formula	case	functional	remark	Rice-Wang change in the work of separation per solute atom (negative if embrittling) (solute on the Al3Sc fracture surface) [eV]
interstitial H at the coincidence interface of Al3Sc(111) with two sheets of graphene	1 solute atom/0.87 nm², supercell matching 3:16 surface cells, rotation θ = 30°, ε(graphene) = 1.8%, 1.8%	RPBE+D4	the same calculation in r2SCAN missed its lab check; an idealized interface, with no sites tried inside the graphene	0.00